* Ho₅V₂O₁₂ (C2/m, monoclinic): r²SCAN+rVV10 mass density 7.90 g cm⁻³, formation energy ΔE_cp relative to the most competing phases -6 meV atom⁻¹
* Sc₅S₂ (C2/c, monoclinic): r²SCAN+rVV10 shear elastic modulus 23 GPa, E 62 GPa
* Y₁₂Ni₆Bi (Im3̄, cubic): r²SCAN enthalpy of formation -0.38 eV atom⁻¹
* Rb₂TiTe₃O₁₂ (R3̄m, rhombohedral): HSE06 theoretical bandgap 3.41 eV
* Ag2CdSiTeS3 (Cm): r²SCAN+rVV10 mass density 5.07 g cm⁻³, formation energy ΔE_cp relative to the most competing phases 77 meV atom⁻¹, E_coh 3.45 eV atom⁻¹
* Sr₈BeMn₃Ge₈O₄S₂₄ (I4̄, tetragonal): r²SCAN (remark: the magnetic order is undecided) maximum local moment m_max 4.18 μ_B, magnetisation μ_0M 0.05 T, energy change from FM to the most stable non-FM ordering -9 meV per magnetic atom
* Ag₈Hg₃Sn₄TaSe₁₆ (P1, triclinic): r²SCAN+rVV10 K_0 32 GPa
* MoSeS (P3̄m1, trigonal): r²SCAN+rVV10 shear elastic modulus 29 GPa, E 74 GPa